DFT results

With harmonic transition-state theory on RPBE//rev-vdW-DF2, we obtain for the reaction SiH3SiH2* → SiH3* + SiH2* on Si/Ti-terminated C54-TiSi2(131) (axes a < b < c) (remark: an adsorbate has partly split) a log10 of the rate constant of the forward reaction in s⁻¹ at 200 °C of 11.9, a log10 of the rate constant of the forward reaction in s⁻¹ at 300 °C of 12.1 and a log10 of the rate constant of the forward reaction in s⁻¹ at 400 °C of 12.2.
Calculations on the dissociation of adsorbed N2H4 to adsorbed NH2NH and H on Rh(111) with 1.3 preadsorbed acetylacetonate ligands per nm² (1.57 nm² cell, acac: acetylacetonate) with harmonic transition-state theory on RPBE//rev-vdW-DF2 yield a log10 of the rate constant of the forward reaction in s⁻¹ at 200 °C of 4.7, a log10 of the rate constant of the forward reaction in s⁻¹ at 300 °C of 6.1, a log10 of the rate constant of the forward reaction in s⁻¹ at 400 °C of 7.2 and a log10 kb (s⁻¹ per site, unit coverages) at 300 °C of 3.8.
With harmonic transition-state theory on rev-vdW-DF2, we obtain for the loss of one H atom from adsorbed CH2C(C)C(CH3)CO to the Ru(10-15) surface, leaving CHC(C)C(CH3)CO* and H* (remark: this method missed its lab check on barriers; the barrier may be far too high, as the path may not begin at the reactant's lowest pose) a log10 of the rate constant of the forward reaction in s⁻¹ at 200 °C of 5.3, a log10 of the rate constant of the forward reaction in s⁻¹ at 300 °C of 6.9, a log10 of the rate constant of the forward reaction in s⁻¹ at 400 °C of 8.0 and a log10 kb (s⁻¹ per site, unit coverages) at 300 °C of 6.6.
With harmonic transition-state theory on r²SCAN+rVV10//rev-vdW-DF2, we obtain for COH* → OH* + C* on Ni/Si-terminated NiSi(111) (remark: the same calculation in rev-vdW-DF2 missed its lab check on barriers) a log10 of the rate constant of the forward reaction in s⁻¹ at 200 °C of 10.2, a log10 of the rate constant of the forward reaction in s⁻¹ at 300 °C of 10.6 and a log10 of the rate constant of the forward reaction in s⁻¹ at 400 °C of 10.9.
Calculations on the reaction Ti(NH2)Cl3* → Ti(NH2)Cl2* + Cl* on N/Ti-terminated TiN(100) with harmonic transition-state theory on optB88-vdW//rev-vdW-DF2 (remark: the same calculation in rev-vdW-DF2 missed its lab check on barriers) yield a log10 of the rate constant of the forward reaction in s⁻¹ at 200 °C of 1.2, a log10 of the rate constant of the forward reaction in s⁻¹ at 300 °C of 3.4, a log10 of the rate constant of the forward reaction in s⁻¹ at 400 °C of 4.8 and a log10 kb (s⁻¹ per site, unit coverages) at 300 °C of 10.9.
With harmonic transition-state theory on rev-vdW-DF2, we obtain for SiCl2N(CH3)2* → N(CH3)2* + SiCl2* on Si-terminated tetragonal WSi2(112) (remark: this method missed its lab check on barriers) a log10 of the rate constant of the forward reaction in s⁻¹ at 200 °C of 10.1, a log10 of the rate constant of the forward reaction in s⁻¹ at 300 °C of 10.6, a log10 of the rate constant of the forward reaction in s⁻¹ at 400 °C of 11.0 and a log10 kb (s⁻¹ per site, unit coverages) at 300 °C of 10.0.
Calculations on the reaction Co(iPr-amd)2* → Co(iPr-amd)* + iPr-amd* on Si-terminated CoSi2(111) (iPr-amd: N,N'-diisopropylacetamidinate) with harmonic transition-state theory on optB88-vdW//rev-vdW-DF2 (remark: the same calculation in rev-vdW-DF2 missed its lab check on barriers; the barrier may be far too high, as the path may not begin at the reactant's lowest pose; DFT didn't follow the whole path) yield a log10 of the rate constant of the forward reaction in s⁻¹ at 200 °C of 2.8, a log10 of the rate constant of the forward reaction in s⁻¹ at 300 °C of 4.7, a log10 of the rate constant of the forward reaction in s⁻¹ at 400 °C of 6.0, a log10 kb (s⁻¹ per site, unit coverages) at 300 °C of -16.7 and a base-10 logarithm of the reactive sticking coefficient at 300 °C of 0.0.
Calculations on the dissociation of adsorbed SiBrCH3 into adsorbed CH3 and SiBr on the Si-terminated TaSi2(10-12) surface with harmonic transition-state theory on optB88-vdW//rev-vdW-DF2 (remark: the same calculation in rev-vdW-DF2 missed its lab check on barriers; a lower path, on which other bonds change too, may exist) yield a log10 of the rate constant of the forward reaction in s⁻¹ at 200 °C of -1.2, a log10 of the rate constant of the forward reaction in s⁻¹ at 300 °C of 1.2, a log10 of the rate constant of the forward reaction in s⁻¹ at 400 °C of 2.9 and a log10 kb (s⁻¹ per site, unit coverages) at 300 °C of -0.4.
With harmonic transition-state theory on r²SCAN+rVV10//rev-vdW-DF2, we obtain for the loss of one H atom from adsorbed CH3CO to the Co(0001) surface, leaving CH2CO* and H* (remark: the same calculation in rev-vdW-DF2 missed its lab check on barriers) a log10 of the rate constant of the forward reaction in s⁻¹ at 200 °C of 4.6, a log10 of the rate constant of the forward reaction in s⁻¹ at 300 °C of 6.0, a log10 of the rate constant of the forward reaction in s⁻¹ at 400 °C of 7.0 and a log10 kb (s⁻¹ per site, unit coverages) at 300 °C of 7.0.
Calculations on the N2H4 + F → NH2NH + HF reaction with all species adsorbed on Ir(211) with harmonic transition-state theory on rev-vdW-DF2 (remark: this method missed its lab check on barriers) yield a log10 k_fwd (s⁻¹ per site, unit coverages) at 200 °C of 10.4, a log10 k_fwd (s⁻¹ per site, unit coverages) at 300 °C of 10.7, a log10 k_fwd (s⁻¹ per site, unit coverages) at 400 °C of 11.0 and a log10 kb (s⁻¹ per site, unit coverages) at 300 °C of 12.3.
With harmonic transition-state theory on optB88-vdW//rev-vdW-DF2, we obtain for the reaction NH3* + F* → NH2* + HF* on the Al/Co-terminated CoAl(110) surface (remark: the same calculation in rev-vdW-DF2 missed its lab check on barriers; a lower minimum lies just before the saddle) a log10 k_fwd (s⁻¹ per site, unit coverages) at 200 °C of 1.2, a log10 k_fwd (s⁻¹ per site, unit coverages) at 300 °C of 3.1 and a log10 k_fwd (s⁻¹ per site, unit coverages) at 400 °C of 4.4.
Calculations on the MoO2Cl2 + Al → MoO2Cl + AlCl reaction with all species adsorbed on Mo(110) with harmonic transition-state theory on RPBE//rev-vdW-DF2 (remark: the barrier may be too low, as DFT didn't follow the whole path) yield a log10 k_fwd (s⁻¹ per site, unit coverages) at 200 °C of 4.7, a log10 k_fwd (s⁻¹ per site, unit coverages) at 300 °C of 6.1, a log10 k_fwd (s⁻¹ per site, unit coverages) at 400 °C of 7.1 and a log10 kb (s⁻¹ per site, unit coverages) at 300 °C of 0.4.
With harmonic transition-state theory on optB88-vdW//rev-vdW-DF2, we obtain for CCHCHCO* dissociation into CHCHC* and CO* on Ni(111) (remark: the same calculation in rev-vdW-DF2 missed its lab check on barriers) a log10 of the rate constant of the forward reaction in s⁻¹ at 200 °C of 6.8, a log10 of the rate constant of the forward reaction in s⁻¹ at 300 °C of 7.9, a log10 of the rate constant of the forward reaction in s⁻¹ at 400 °C of 8.7 and a log10 kb (s⁻¹ per site, unit coverages) at 300 °C of 2.1.
Calculations on the formation of MoCl3* and Cl* from MoCl4* on the Mo/N-terminated β-Mo2N(001) slab with harmonic transition-state theory on RPBE//rev-vdW-DF2 (remark: it probably has a faster way to split) yield a log10 of the rate constant of the forward reaction in s⁻¹ at 200 °C of 5.8, a log10 of the rate constant of the forward reaction in s⁻¹ at 300 °C of 7.0, a log10 of the rate constant of the forward reaction in s⁻¹ at 400 °C of 7.8, a log10 kb (s⁻¹ per site, unit coverages) at 300 °C of 8.3 and a base-10 logarithm of the reactive sticking coefficient at 300 °C of 0.0.
With harmonic transition-state theory on rev-vdW-DF2, we obtain for dissociation of adsorbed NH3 into NH2* and H* on Si-terminated NbSi2(10-12) (remark: this method missed its lab check on barriers) a log10 of the rate constant of the forward reaction in s⁻¹ at 200 °C of 3.6, a log10 of the rate constant of the forward reaction in s⁻¹ at 300 °C of 5.2, a log10 of the rate constant of the forward reaction in s⁻¹ at 400 °C of 6.3, a log10 kb (s⁻¹ per site, unit coverages) at 300 °C of -2.5 and a base-10 logarithm of the reactive sticking coefficient at 300 °C of -3.6.
Calculations on dissociation of adsorbed SiHF into SiH* and F* on Si-terminated Mo5Si3(110) with harmonic transition-state theory on optB88-vdW//rev-vdW-DF2 (remark: the same calculation in rev-vdW-DF2 missed its lab check on barriers) yield a log10 of the rate constant of the forward reaction in s⁻¹ at 200 °C of 3.6, a log10 of the rate constant of the forward reaction in s⁻¹ at 300 °C of 5.1, a log10 of the rate constant of the forward reaction in s⁻¹ at 400 °C of 6.2 and a log10 kb (s⁻¹ per site, unit coverages) at 300 °C of 8.2.
With harmonic transition-state theory on RPBE//rev-vdW-DF2, we obtain for CNH2(a) → CNH(a) + H(a) on RhAl(110)-Al/Rh (remark: a much lower path may exist) a log10 of the rate constant of the forward reaction in s⁻¹ at 200 °C of 0.0, a log10 of the rate constant of the forward reaction in s⁻¹ at 300 °C of 2.3, a log10 of the rate constant of the forward reaction in s⁻¹ at 400 °C of 3.9 and a log10 kb (s⁻¹ per site, unit coverages) at 300 °C of -2.1.
Calculations on the dissociation of adsorbed CCCCC into adsorbed CCC and C2 on the Si-terminated NiSi2(111) surface with harmonic transition-state theory on optB88-vdW//rev-vdW-DF2 (remark: the same calculation in rev-vdW-DF2 missed its lab check on barriers; the surface itself rearranges) yield a log10 of the rate constant of the forward reaction in s⁻¹ at 200 °C of 1.6, a log10 of the rate constant of the forward reaction in s⁻¹ at 300 °C of 3.4, a log10 of the rate constant of the forward reaction in s⁻¹ at 400 °C of 4.7 and a log10 kb (s⁻¹ per site, unit coverages) at 300 °C of 8.2.
With harmonic transition-state theory on optB88-vdW//rev-vdW-DF2, we obtain for the reaction Ti(N(CH3)2)* → Ti(CH3NCH2)* + H* on Si-terminated TiSi(210) (axes b < c < a) (remark: the same calculation in rev-vdW-DF2 missed its lab check on barriers; the barrier may be too low, as DFT didn't follow the whole path) a log10 of the rate constant of the forward reaction in s⁻¹ at 200 °C of 4.6, a log10 of the rate constant of the forward reaction in s⁻¹ at 300 °C of 5.8, a log10 of the rate constant of the forward reaction in s⁻¹ at 400 °C of 6.8 and a log10 kb (s⁻¹ per site, unit coverages) at 300 °C of 8.1.
With harmonic transition-state theory on r²SCAN+rVV10//rev-vdW-DF2, we obtain for the reaction Mo(C6H6)2* → Mo(cyclo[CCHCHCHCHCH])(C6H6)* + H* on Si-terminated tetragonal MoSi2(112) (remark: the same calculation in rev-vdW-DF2 missed its lab check on barriers; the barrier may be too low, as DFT didn't follow the whole path; no saddle, as the path falls straight to the products) a log10 of the rate constant of the forward reaction in s⁻¹ at 200 °C of 9.8, a log10 of the rate constant of the forward reaction in s⁻¹ at 300 °C of 10.3, a log10 of the rate constant of the forward reaction in s⁻¹ at 400 °C of 10.6, a log10 kb (s⁻¹ per site, unit coverages) at 300 °C of -11.3 and a base-10 logarithm of the reactive sticking coefficient at 300 °C of 0.0.
Calculations on the reaction CH3C(CH2)NH2* → CH3C(CH2)NH* + H* on Cu(111) with harmonic transition-state theory on RPBE//rev-vdW-DF2 yield a log10 of the rate constant of the forward reaction in s⁻¹ at 200 °C of 0.5, a log10 of the rate constant of the forward reaction in s⁻¹ at 300 °C of 2.7, a log10 of the rate constant of the forward reaction in s⁻¹ at 400 °C of 4.2, a log10 kb (s⁻¹ per site, unit coverages) at 300 °C of 6.6 and a base-10 logarithm of the reactive sticking coefficient at 300 °C of -14.8.
Calculations on the reaction Ni(CO)4* → Ni(CO)3* + CO* on Al/Ni-terminated NiAl(110) precovered with 3.2 CH3 per nm² (supercell area of 0.94 nm²) with harmonic transition-state theory on optB88-vdW//rev-vdW-DF2 (remark: the same calculation in rev-vdW-DF2 missed its lab check on clean surfaces' barriers; it may split as it lands; may be too fast, as any rise to the separated fragments isn't counted) yield a log10 of the rate constant of the forward reaction in s⁻¹ at 200 °C of 11.9, a log10 of the rate constant of the forward reaction in s⁻¹ at 300 °C of 12.0 and a log10 of the rate constant of the forward reaction in s⁻¹ at 400 °C of 12.1.